NaSbTeSe (#19), gap: HSE06, wavelength: 589, thickness: 500 by HSE06 (with r2SCAN's spin-orbit coupling added) -> bandgap calculated with spin–orbit coupling (SOC) 0.78 eV, calculated lowest direct gap minus fundamental gap (SOC included) 0.01 eV
K2Mo2Br5Cl3 (C2) by rev-vdW-DF2 -> calculated density 3.79 g/cc, signed distance to the hull of all other phases (positive above) 49 meV per atom
Cr2O(PO4) (#141) by PBE -> shear modulus G 37 GPa, elastic modulus (E) 103 GPa
Mg2Ru3Ir2Si3 (#166) by r2SCAN -> shear modulus G 122 GPa, elastic modulus (E) 311 GPa
Fe2O3 (#8) by r2SCAN+U -> largest site-resolved magnetic moment 3.91 Bohr magnetons, μ_0M 0.53 T, energy of the lowest non-ferromagnetic order relative to the ferromagnetic state -245 meV per magnetic atom; vs experimental value: Fe2O3 (α, R-3c): ordered moment = 4.9 μB (for Fe); Fe2O3 (γ (maghemite)): saturation magnetisation = 0.503 T (0 K)
BeHPO4·H2O (#9) by r2SCAN -> magnetic moment 0.00 μB per atom
Ba2ThHfO6 (#12) by HSE06 -> magnetic moment 0.00 μB per atom
Ba2CrPaO6 (#127), compare: structure by RPBE -> RPBE equilibrium volume 15.38 Å³ per atom, energy of formation E_f at the RPBE level -2.763 eV/atom, maximum atomic moment m_max at the RPBE level 2.44 Bohr magnetons